PBE+D3(BJ) run on Mg1 O3 Sn2 (space group P2_1/m), uniaxial [010] strain of +2.4%, laterally clamped finished: ΔE vs. the undeformed cell = 2.570 meV/atom, stress along the uniaxial loading direction (positive for tension) = 2.296 GPa